[B2GP-PLYP-D3(BJ)//ωB97X-D3(BJ)] gas-phase bond fission of GeOF2 yielding GeOF + F (remark: not checked against measurements): dissociation energy at 0 K = 4.75 eV
[ωB97M-V//ωB97X-D3(BJ)] gas-phase bond fission of ReO2 yielding ReO + O (remark: not checked against measurements; a ground state's spin is unsure; lacks the spin-orbit correction): dissociation energy at 0 K = 6.63 eV
[B2GP-PLYP-D3(BJ)//ωB97X-D3(BJ)] gas-phase dissociation Ti(NMe2)(OH) → Ti(OH) + NMe2 (remark: not checked against measurements; a ground state's spin is unsure): dissociation energy at 0 K = 3.70 eV
[ωB97M-V//ωB97X-D3(BJ)] reaction PtCl(CO)(g) → PtCl(g) + CO(g) (remark: not checked against measurements): dissociation energy at 0 K = 2.44 eV
[r2SCAN-D4//ωB97X-D3(BJ)] gas-phase dissociation WMe3 → WMe2 + CH3 (remark: not checked against measurements): dissociation energy at 0 K = 2.87 eV
[B2GP-PLYP-D3(BJ)//ωB97X-D3(BJ)] gas-phase bond fission of IrF2(NH2) yielding IrF(NH2) + F (remark: not checked against measurements; a ground state's spin is unsure; spin-contaminated): dissociation energy at 0 K = 3.84 eV
[ωB97M-V//ωB97X-D3(BJ)] gas-phase bond fission of PbOCl2 yielding PbOCl + Cl (remark: not checked against measurements): dissociation energy at 0 K = 1.56 eV
[r2SCAN-D4//ωB97X-D3(BJ)] gas-phase dissociation MgMe(NH2) → MgMe + NH2 (remark: not checked against measurements): dissociation energy at 0 K = 3.36 eV
[ωB97M-V//ωB97X-D3(BJ)] the gas-phase dissociation In(NMe3) → In + NMe3 (remark: not checked against measurements): dissociation energy at 0 K = 0.33 eV
[ωB97M-V//ωB97X-D3(BJ)] gas-phase dissociation InMe2(Me-amd) → InMe(Me-amd) + CH3, Me-amd: N,N'-dimethylacetamidinato (remark: not checked against measurements): dissociation energy at 0 K = 2.82 eV
[PBE0-D3(BJ)//ωB97X-D3(BJ)] gas-phase dissociation GaMe2(OtBu) → GaMe(OtBu) + CH3 (remark: not checked against measurements): dissociation energy at 0 K = 3.04 eV
[CCSD(T)//ωB97X-D3(BJ)] gas-phase bond fission of PdF3 yielding PdF2 + F (remark: not checked against measurements; a ground state's spin is unsure): dissociation energy at 0 K = 1.88 eV
[r2SCAN-D4//ωB97X-D3(BJ)] the gas-phase dissociation HfCl2(NH2) → HfCl(NH2) + Cl (remark: not checked against measurements; the spin-orbit correction may lower a closed shell slightly too much): dissociation energy at 0 K = 5.50 eV
[ωB97M-V//ωB97X-D3(BJ)] gas-phase dissociation MoCl2(NCMe) → MoCl2 + MeCN, NCMe: acetonitrile (remark: not checked against measurements): dissociation energy at 0 K = 1.58 eV
[PBE0-D3(BJ)//ωB97X-D3(BJ)] gas-phase bond fission of SnH2F yielding SnHF + H (remark: not checked against measurements): dissociation energy at 0 K = 1.53 eV
[r2SCAN-D4//ωB97X-D3(BJ)] reaction Mo(C2H4)(CO)(g) → Mo(C2H4)(g) + CO(g) (remark: not checked against measurements; a ground state's spin is unsure): dissociation energy at 0 K = 1.46 eV
[r2SCAN-D4//ωB97X-D3(BJ)] gas-phase dissociation LiMe → Li + CH3 (remark: not checked against measurements): dissociation energy at 0 K = 1.77 eV
[ωB97M-V//ωB97X-D3(BJ)] gas-phase bond fission of SF5Cl yielding SF4Cl + F (remark: not checked against measurements): dissociation energy at 0 K = 3.93 eV
[B2GP-PLYP-D3(BJ)//ωB97X-D3(BJ)] gas-phase bond fission of MgCl(OH) yielding Mg(OH) + Cl (remark: not checked against measurements): dissociation energy at 0 K = 4.72 eV
[B2GP-PLYP-D3(BJ)//ωB97X-D3(BJ)] gas-phase bond fission of SiH2FI yielding SiH2F + I (remark: not checked against measurements): dissociation energy at 0 K = 3.25 eV
[B2GP-PLYP-D3(BJ)//ωB97X-D3(BJ)] the gas-phase dissociation AlOCl → AlCl + O (remark: not checked against measurements): dissociation energy at 0 K = 4.37 eV
[ωB97M-V//ωB97X-D3(BJ)] the gas-phase dissociation NbCl5(AsH3) → NbCl4(AsH3) + Cl (remark: not checked against measurements): dissociation energy at 0 K = 2.76 eV
[CCSD(T)//ωB97X-D3(BJ)] gas-phase bond fission of MgF2 yielding MgF + F (remark: not checked against measurements): dissociation energy at 0 K = 6.05 eV
[r2SCAN-D4//ωB97X-D3(BJ)] reaction P(SiH3)3(g) → P(SiH3)2(g) + SiH3(g) (remark: not checked against measurements): dissociation energy at 0 K = 2.93 eV
[r2SCAN-D4//ωB97X-D3(BJ)] gas-phase bond fission of AsCl3 yielding AsCl2 + Cl (remark: not checked against measurements): dissociation energy at 0 K = 3.17 eV
[r2SCAN-D4//ωB97X-D3(BJ)] gas-phase dissociation 4-CF3C6H4NH2 → C7H5F3N (SMILES [NH]c1ccc(C(F)(F)F)cc1) + H, parent molecule: 4-(trifluoromethyl)aniline (remark: not checked against measurements): dissociation energy at 0 K = 3.81 eV
[B2GP-PLYP-D3(BJ)//ωB97X-D3(BJ)] gas-phase dissociation InMe2(SMe) → InMe2 + SMe (remark: not checked against measurements): dissociation energy at 0 K = 3.13 eV
[PBE0-D3(BJ)//ωB97X-D3(BJ)] the gas-phase dissociation SnMe3(NHtBu) → SnMe2(NHtBu) + CH3 (remark: not checked against measurements): dissociation energy at 0 K = 2.74 eV
[PBE0-D3(BJ)//ωB97X-D3(BJ)] gas-phase dissociation AlBr3(NHMe2) → AlBr2(NHMe2) + Br (remark: not checked against measurements): dissociation energy at 0 K = 4.51 eV
[PBE0-D3(BJ)//ωB97X-D3(BJ)] gas-phase dissociation Ru(acac)(cod) → Ru(acac) + cod, acac: acetylacetonato, cod: 1,5-cyclooctadiene (remark: not checked against measurements; a ground state's spin is unsure): dissociation energy at 0 K = 3.95 eV
[CCSD(T)//ωB97X-D3(BJ)] gas-phase bond fission of MoH2Cl2 yielding MoHCl2 + H (remark: not checked against measurements): dissociation energy at 0 K = 2.49 eV
[r2SCAN-D4//ωB97X-D3(BJ)] gas-phase dissociation Cu(acac) → Cu + acac, acac: acetylacetonato (remark: not checked against measurements): dissociation energy at 0 K = 3.47 eV